PBEsol+DMFT gives tetragonal NbCo4Ti5 intermetallic in P4/mmm, No. 123 (P = 6 GPa) a maximum PM-phase persistent d-shell moment of 0.458 μB, a largest equal-time local magnetic moment of any d shell of 1.755 μB and a quasiparticle mass renormalisation of 1.536.

PBEsol+DMFT predicts that MnGa2SbO8 in Cmmm (at 10 GPa) has a maximum PM-phase persistent d-shell moment of 2.226 μB, a largest equal-time local magnetic moment of any d shell of 2.637 μB and a quasiparticle mass renormalisation of 1.949.

PBEsol+DMFT gives Na3Mn2BiO6 in C2/m (at 15 GPa) a maximum PM-phase persistent d-shell moment of 3.879 μB and a largest equal-time local magnetic moment of any d shell of 3.952 μB.

PBEsol+DMFT gives trigonal VW2Se4Te2 in P3m1, No. 156 (biaxial ε_∥ = -2%, (0001) plane) a maximum PM-phase persistent d-shell moment of 0.924 μB, a largest equal-time local magnetic moment of any d shell of 2.098 μB and a quasiparticle mass renormalisation of 1.646.

PBEsol+DMFT predicts that WCrNi in Imma has a maximum PM-phase persistent d-shell moment of 0.310 μB, a largest equal-time local magnetic moment of any d shell of 1.977 μB and a quasiparticle mass renormalisation of 1.294.

PBEsol+DMFT predicts that LaV2 in P6/mmm (remark: not the ground state) has a maximum PM-phase persistent d-shell moment of 0.722 μB, a largest equal-time local magnetic moment of any d shell of 2.157 μB and a quasiparticle mass renormalisation of 1.568.

PBEsol+DMFT gives hexagonal HfNi7 intermetallic in P-6m2, No. 187 a maximum PM-phase persistent d-shell moment of 0.280 μB, a largest equal-time local magnetic moment of any d shell of 1.048 μB and a quasiparticle mass renormalisation of 1.785.

PBEsol+DMFT gives Y2RuZnC in P4/mmm a maximum PM-phase persistent d-shell moment of 0.000 μB, a largest equal-time local magnetic moment of any d shell of 1.520 μB and a quasiparticle mass renormalisation of 1.046.

PBEsol+DMFT gives cubic cobalt palladium arsenide CoPdAs in F-43m, No. 216 a maximum PM-phase persistent d-shell moment of 0.338 μB, a largest equal-time local magnetic moment of any d shell of 1.483 μB and a quasiparticle mass renormalisation of 1.500.

PBEsol+DMFT predicts that trigonal silver copper bromide AgCuBr6 in P312, No. 149 has a maximum PM-phase persistent d-shell moment of 0.008 μB, a largest equal-time local magnetic moment of any d shell of 0.263 μB and a quasiparticle mass renormalisation of 1.000.

PBEsol+DMFT predicts that tetragonal iron gallium nitride Fe6Ga2N in P4/mmm, No. 123 (biaxial ε_∥ = +1.6%, (001) plane) has a maximum PM-phase persistent d-shell moment of 1.657 μB and a largest equal-time local magnetic moment of any d shell of 2.260 μB.

PBEsol+DMFT gives CuGeF6 in P3 a maximum PM-phase persistent d-shell moment of 0.955 μB, a largest equal-time local magnetic moment of any d shell of 0.980 μB and a quasiparticle mass renormalisation of 1.000.

PBEsol+DMFT gives cubic ScNbMnFe intermetallic in F-43m, No. 216 a maximum PM-phase persistent d-shell moment of 0.551 μB, a largest equal-time local magnetic moment of any d shell of 1.949 μB and a quasiparticle mass renormalisation of 1.468.

PBEsol+DMFT gives rhombohedral Fe3Ni intermetallic in R-3m, No. 166 a maximum PM-phase persistent d-shell moment of 2.046 μB and a largest equal-time local magnetic moment of any d shell of 2.485 μB.

PBEsol+DMFT predicts that rhombohedral AgRu intermetallic in R-3m, No. 166 has a maximum PM-phase persistent d-shell moment of 0.439 μB, a largest equal-time local magnetic moment of any d shell of 1.651 μB and a quasiparticle mass renormalisation of 1.460.

PBEsol+DMFT gives Fe2Te in Cmcm (on the lattice of Ni2Te) a maximum PM-phase persistent d-shell moment of 0.608 μB, a largest equal-time local magnetic moment of any d shell of 1.961 μB and a quasiparticle mass renormalisation of 1.817.

PBEsol+DMFT predicts that trigonal lithium niobium fluoride Li2NbF6 in P312, No. 149 has a maximum PM-phase persistent d-shell moment of 0.933 μB and a largest equal-time local magnetic moment of any d shell of 1.336 μB.

PBEsol+DMFT gives ScRu2Sb2 in I4/mmm a maximum PM-phase persistent d-shell moment of 0.055 μB, a largest equal-time local magnetic moment of any d shell of 1.418 μB and a quasiparticle mass renormalisation of 1.087.

PBEsol+DMFT gives tetragonal Ga2CoIr2FeHf2 in P-4m2, No. 115 a maximum PM-phase persistent d-shell moment of 0.630 μB, a largest equal-time local magnetic moment of any d shell of 1.705 μB and a quasiparticle mass renormalisation of 1.906.

PBEsol+DMFT predicts that tetragonal VMnPd6 intermetallic in P4/mmm, No. 123 (P = 10 GPa) has a maximum PM-phase persistent d-shell moment of 4.057 μB and a largest equal-time local magnetic moment of any d shell of 4.140 μB.

PBEsol+DMFT gives trigonal zirconium cobalt antimonide ZrCo2Sb2 in P-3m1, No. 164 (P = 3 GPa) a maximum PM-phase persistent d-shell moment of 0.160 μB, a largest equal-time local magnetic moment of any d shell of 1.383 μB and a quasiparticle mass renormalisation of 1.323.

PBEsol+DMFT predicts that orthorhombic Ni3Cr3Ca2SrP6 in F222, No. 22 (P = 9 GPa) has a maximum PM-phase persistent d-shell moment of 0.499 μB, a largest equal-time local magnetic moment of any d shell of 1.974 μB and a quasiparticle mass renormalisation of 1.344.

PBEsol+DMFT gives rhombohedral NiCd6 intermetallic in R-3m, No. 166 a maximum PM-phase persistent d-shell moment of 0.051 μB, a largest equal-time local magnetic moment of any d shell of 0.875 μB and a quasiparticle mass renormalisation of 1.146.

PBEsol+DMFT predicts that tetragonal FeNi9Cu2 intermetallic in P4/mmm, No. 123 has a maximum PM-phase persistent d-shell moment of 2.476 μB and a largest equal-time local magnetic moment of any d shell of 2.714 μB.